Calculations on Ra2NpN3 (space group Cmme) with DFT-r2SCAN yield a net magnetic moment μ of 0.00 μB per atom. With DFT-r2SCAN, we obtain for Pd8Pt2In (space group C2/m) a g(E_F) of 1.30 per eV per atom. With DFT-r2SCAN, we obtain for TaPd2Pt4 (space group C2/m) a maximum ρλ over the transport axes of 20.2 ×10⁻¹⁶ Ω m². Calculations on LaIr2Sn2 (space group P21/m) with DFT-r2SCAN yield a La 5d orbital occupancy per atom of 2.0, a lanthanum 5d band centre (filled states only, Fermi level at zero) of -2.69 eV, a La 4f orbital occupancy per atom of 0.2, a lanthanum 4f band centre (filled states only, Fermi level at zero) of -1.81 eV, an Ir 5d orbital occupancy per atom of 8.2 and an iridium 5d band centre (filled states only, Fermi level at zero) of -2.65 eV.